Compound, Space group, Case, Functional, Energy of formation [eV per atom]
HgLa3N, Imma, NM calculation, DFT-r2SCAN, -0.9